Computed values

We ran PBE on the (100) surface of CuCrF4 (space group Cmmm) (10.1 Å film) and found that its work function is 5.50 eV. We ran r²SCAN on a (010) film of HfVO4 (about 13 Å thick ({110} on the underlying tetragonal axes)) and found that its work function is 5.38 eV. When a 2D sheet of monoclinic VTiSe2Te2 (space group Pm) (1 layer) is calculated with LDA (remark: doubtful), the work function is 4.81 eV. We ran PBE on the (11-20) surface plane of rhombohedral SnIn3Au2 (space group R3m) (9.3 Å film) and found that its work function is 4.03 eV.